DFT results

formula	symmetry	system	theory	result	measured
NiAs-type AlAs	-	+2% biaxial strain in the (0001) plane	r²SCAN	electronic DOS in a window of about ±0.2 eV centered on the Fermi energy 0.123 states/eV per atom; total energy per atom referenced to zero strain 8.208 meV per atom; average in-plane normal stress (+ tensile, − compressive) 3.658 GPa	-
NiFe	No. 166	-	PBEsol	electronic DOS in a window of about ±0.2 eV centered on the Fermi energy 0.921 states/eV per atom; mean Fermi velocity ⟨vF⟩ 3.445 10⁵ m/s; spin polarization near the Fermi level -41.62 %; maximum local spin moment 2.406 Bohr magnetons; energy relative to the P42/mmc phase 49.10 meV per atom	Fe0.5Ni0.5 (alloy, Fm-3m): ordered moment 2.6 μB (for Fe, neutron diffraction and magnetometry)
SrMgCdSi2	No. 131	-	PBEsol	electronic DOS in a window of about ±0.2 eV centered on the Fermi energy 0.350 states/eV per atom; shear modulus (VRH average) 32.18 GPa; Young's modulus (Voigt–Reuss–Hill average) 81.50 GPa; single-crystal elastic constant C11 109.6 GPa; single-crystal elastic constant C12 21.36 GPa; single-crystal elastic constant C13 39.45 GPa	-
FePd6Ni2	No. 69	+2.4% biaxial strain in the (001) plane	PBEsol	electronic DOS in a window of about ±0.2 eV centered on the Fermi energy 0.934 states/eV per atom; spin polarization near the Fermi level -53.46 %; maximum local spin moment 3.167 Bohr magnetons; total energy per atom referenced to zero strain 10.29 meV per atom; average in-plane normal stress (+ tensile, − compressive) 4.855 GPa	-